Calculated properties

Formula, Space group, Functional, Result
Fe4CoPt3, #139, r2SCAN, magnitude of m_s(Fe) with SOC 3.23 μ_B; magnitude of m_s(Co) with SOC 1.92 μ_B; magnitude of m_s(Pt) with SOC 0.39 μ_B; total spin moment (SOC included) 15.43 μB per formula unit
Nb14MoRh, P4/mmm, r2SCAN, spectral width of the hyperbolic regime 0.00 eV; absorptive part ε_2 of the interband dielectric function averaged from 800 to 2500 nm 40
Ba3YU2O9, #8, r²SCAN+U, m_e* (DOS) 11 m₀; N_C (300 K) 9.7e+20 cm^-3; E(next same-spin CB) − E(lowest CB) 0.00 eV; effective mass of a hole (m*_h) 23 m₀; effective hole mass for density of states calculations 13 m₀; N_v at 300 K 1.1e+21 cm^-3
RaCeAgSe3, #63, r²SCAN+rVV10, average Bader charge of Ag 0.13 e; average Bader charge of Ra 1.50 e; average Bader charge of Ce 1.79 e; average Bader charge of Se -1.14 e